Formula	System	Functional	Remark	Result
Si→S substitution at the NiSi₂(110)/Si(110) junction interface	sheet concentration of 1.59×10¹⁴ atoms/cm²	DFT-r2SCAN	an idealized interface; this method failed its lab check	dopant segregation energy (interface minus Si bulk) -1.32 eV; energy to transfer the dopant from the NiSi₂ interior to the interface -1.13 eV; solute partitioning energy from silicon into NiSi₂ -0.19 eV; change in n-type Schottky barrier height (doped − undoped) -0.09 eV
C in place of Ge or Si at the interface of Ge on Si(110)	0.8×10¹⁴ per cm²	DFT-r2SCAN	-	dopant segregation energy (interface minus Si bulk) -0.08 eV; dopant segregation energy (interface minus Ge bulk) -0.31 eV; band offset shift (Ge − Si) 0.00 eV
interstitial H at the SiO₂/Si(110) interface, abrupt model	sheet concentration of 1.59×10¹⁴ atoms/cm²	DFT-r2SCAN	another sort of site lies lower; a nearly equal site gives another shift; an idealized interface; this method failed its lab check	dopant segregation energy (interface minus Si bulk) -0.22 eV
interstitial O at the Y₃Si₅(0001)/Si(111) interface	sheet concentration of 1.3×10¹⁴ atoms/cm²	DFT-r2SCAN	another sort of site lies lower; an idealized interface; this method failed its lab check	dopant segregation energy (interface minus Si bulk) -1.57 eV; energy to transfer the dopant from the Y₃Si₅ interior to the interface -1.02 eV; solute partitioning energy from silicon into Y₃Si₅ -0.55 eV; change in n-type Schottky barrier height (doped − undoped) 0.09 eV